Calculated properties

hexagonal La2O3, C_La center, charge +3, spin 1, about C1 symmetry, nucleus: La with 7 O at 2.29 to 2.71 Å, 6.38 Å from the atom with the most spin / HSE06 (remark: a lower, rearranged state exists; not fully relaxed; the isotropic part lacks core polarization) / isotropic HFCC for lanthanum-139 5.64 MHz / lanthanum-139 axial hyperfine parameter b (with A∥ = a + 2b) 17.4 MHz
gas-phase dissociative electron attachment e⁻ + Co(CO)2(NO)(CNMe) → Co(CO)2(NO)⁻ + CNMe, CNMe: methyl isocyanide / r²SCAN-D4//ωB97X-D3(BJ) (remark: not checked against measurements) / thermochemical onset at 0 K -0.05 eV
h-BN monolayer, free-standing, with a 21.8° tilt grain boundary of 5- and 7-membered rings with like-atom N-N bonds, and one Mg atom, where the adatom comes to rest from above, 2D periodic sheet model with 96 atoms / HSE06+rVV10 on r²SCAN+rVV10 geometries (remark: the cell has a second, opposite boundary) / absolute HOMO level on the vacuum scale, atom side -5.03 eV / lowest unoccupied molecular orbital (LUMO) energy with respect to the vacuum on the atom's side of the sheet -1.84 eV
cobalt on Si sites in the B20 CoSi(001) / Ti-terminated TiN(111) coincidence interface, TiN strained 1.5% and -2.4% to fit a 6:15 surface-cell match at 0°, antisite density one per 1.15 nm² / r2SCAN (remark: not checked against measurements; an idealized interface, with no sites tried inside the TiN; the host has moments that may be an artifact; the interface was relaxed in a higher electronic state; the conductor would break within itself first) / antisite segregation energy to the free CoSi fracture surface relative to a substitutional site in bulk CoSi (negative if bound) -0.40 eV
amorphous InGaZnO4 with a low mass density of 5.24 g cm⁻³, random O atom, non-defective / r²SCAN with half a core hole (remark: such values missed their lab check; a learned potential made the glass) / normalized first moment of the O K-edge XAS (528 to 548 eV, 1 eV broadening, aligned to the measured ZnO peak), averaged across the 3 sites with bonds to 2 Ga and 1 Zn 539.21 eV / normalized first moment of the O K-edge XAS (528 to 548 eV, 1 eV broadening, aligned to the measured ZnO peak), averaged across the 3 sites with bonds to 2 In and 2 Zn 538.68 eV / normalized first moment of the O K-edge XAS (528 to 548 eV, 1 eV broadening, aligned to the measured ZnO peak), averaged across the 3 sites with bonds to 1 In and 2 Ga 538.85 eV / centroid of the O K-edge X-ray absorption spectrum between 528 and 548 eV, broadened by 1 eV, aligned to the experimental peak of ZnO and averaged over the 8 sites where O is coordinated by 1 In, 1 Ga and 1 Zn 538.74 eV
lanthanum-doped zinc blende GaN, 25 at.% on the cation sublattice, zero pressure, one Ga36La12N48 SQS / r2SCAN (remark: not checked against measurements) / a-axis lattice parameter 4.758 Å
bare W(110), reaction HfCp(NMe2)3 → C11H22HfN3* + H* (by C-H scission; HfCp(NMe2)3 = (cyclopentadienyl)tris(dimethylamido)hafnium) at a full inhibitor layer of diethyl sulfide (bound by Et2S → C2H5S* + C2H5*; 2.7 per nm²), less one molecule per cell,, 1.48 nm² cell / r²SCAN+rVV10 (remark: an unconfirmed saddle; the inhibitors move aside, over an unknown barrier) / transition-state Bader charge of the reacting C atom -0.60 e / transition-state Bader charge of the reacting H atom -0.17 e
reaction of the F⁻ anion with the silicon nitride model compound Si(NHSiH3)(OH)2-NHSiH3 to break the Si–N bond under aqueous conditions, with 3 extra explicit water molecules and 1 M etchant, via an associative route / ωB97M-V/C-PCM//B3LYP-D4 (remark: this method missed its lab check; the change with temperature is unreliable; ωB97M-V's Si-N barriers are far below those from measured etch rates) / log₁₀(k_TST/s⁻¹) per bond (80 °C, [etchant] = 1 M) 0.9
O(ads) on bare RuAl(110), atomic adsorption, surface coverage 1.00 /nm² / r²SCAN+rVV10 (remark: this method missed its lab check) / adsorption energy (negative if bound) -6.14 eV / adsorption energy relative to ½ O2 -3.31 eV
hydroxylated α-Al2O3(0001) (15.3 bridging OH/nm²), band of the skeletal bend at C bonded to three C (2 modes per cell) at the reacting site after the step O-H* + Hf(MeCp)2Me(OMe) → O-Hf(MeCp)2(OMe)* + CH4, 1.4 nm² per periodic cell / r²SCAN+rVV10 (remark: not checked against measurements; the product may have lower forms) / IR intensity per cell with the field normal to the surface 5.7 km/mol
a-SiCN:H with 39 at.% H (modeled as Si36N22C28H54), one Ne atom, deepest energy well in a single cell, centered 2.33 Å from the closest atom of the undisturbed matrix, with a closest contact of 2.34 Å between Ne and H / rev-vdW-DF2 on r²SCAN+rVV10 geometries (remark: not checked against measurements; the glass is a bond-switching model) / solution energy E_sol (gas-phase reference, negative = bound) -0.08 eV
ferroelectric Pca21-phase Hf0.75Zr0.25O2 with uncompensated V_O (4.69% of O sites), stress-free, single Hf24Zr8O61 special quasirandom structure, collective polarization reversal through the nonpolar tetragonal intermediate / r2SCAN (remark: not checked against measurements) / ΔE_sw (switching barrier) 64.8 meV per formula unit / energy difference between the reversed and initial states at fixed dopant positions 5.6 meV per formula unit / spontaneous polarisation along c, taken as half the switched charge 53.1 μC cm⁻²
reaction AlCpCl2* → AlCpCl* + Cl* on Al/Rh-terminated RhAl(110) / harmonic transition-state theory on rev-vdW-DF2 (remark: this method missed its lab check on barriers) / log10 of the forward rate coefficient in s⁻¹ at 200 °C 10.1 / log10 of the forward rate coefficient in s⁻¹ at 300 °C 10.5 / log10 of the forward rate coefficient in s⁻¹ at 400 °C 10.8 / base-10 logarithm of the per-site reverse rate constant in s⁻¹ at 300 °C and unit coverages 9.6 / common logarithm of the reaction probability per molecule striking the surface from the gas at 300 °C 0.0
F-exchanged Si(100)-(2×1):Cl (one Cl per dimer atom) with 1.7 Cl per nm² converted to F, reaction Cl(surface) + 1/2 F2(g) → F(surface) + 1/2 Cl2(g), 1.18 nm² slab cell / rev-vdW-DF2//r²SCAN+rVV10 (remark: r2SCAN+rVV10 missed its lab check on metals) / cumulative average reaction energy up to this coverage, starting from zero -1.98 eV
Co(0001), with a full layer of H in fcc hollows, reaction SiMe3(NMe2) → C5H14NSi* + H* (by C-H scission; SiMe3(NMe2) = (dimethylamino)trimethylsilane), 0.84 nm² cell, gas at 10 Pa / transition-state theory on optB88-vdW//r²SCAN+rVV10 (remark: r2SCAN+rVV10 missed its lab check on sticking probabilities; another reaction may be faster; its electronic state is in doubt) / log10 of the back-reaction rate constant in s⁻¹ at 250 °C 10.0
fragmentation of an isolated Y(SH)3 molecule into Y(SH)2⁻ and SH upon electron attachment / CCSD(T)//ωB97X-D3(BJ) (remark: not checked against measurements) / thermochemical onset at 0 K 2.47 eV